DFT results

- cubic GaCoRhHf (F-43m, No. 216): DFT-r2SCAN net magnetization 0.25 μ_B/atom
- ordered YPt<sub>2</sub>In<sub>0.5</sub>Al<sub>0.5</sub>, film with its surfaces parallel to the (10-10) planes, ~8 Å thick: DFT-PBEsol cell parameter a 4.418 Å, b-axis lattice constant 9.006 Å, average nearest-neighbor distance 2.645 Å, thickness excluding van der Waals radii 6.217 Å
- AlPt<sub>6</sub>Y<sub>2</sub>, film with its surfaces parallel to the (001) planes, ~12 Å thick, indexed on the ordered crystal's axes: DFT-PBEsol cell parameter a 5.543 Å, b-axis lattice constant 9.517 Å, average nearest-neighbor distance 2.559 Å, thickness excluding van der Waals radii 9.629 Å
- trigonal Pb<sub>6</sub>STe<sub>5</sub> (P-3m1, No. 164): DFT (LDA) (remark: doubtful) electron effective mass m* 0.13 m_e